Computed values

Compound  Symmetry  System  Method  Remark  Result
Ag2AlGaSe4  I-42m  -  r²SCAN  -  calculated band gap Eg 0.62 eV
Zn3MoN4  Pm  -  r²SCAN  doubtful: the gap is so narrow that the bands may be crossed or inverted  calculated band gap Eg 0.12 eV
GeS (germanium monosulfide)  -  2D slab  LDA  doubtful: it relaxed to a cell whose proportions differ from the given one's by over 8%  reciprocal of the direction-averaged inverse hole effective mass 0.222 m₀
CoPt4Ni3Si8  Pm  -  PET-OMat-S (machine-learned potential)  -  heat of formation -0.57 eV per atom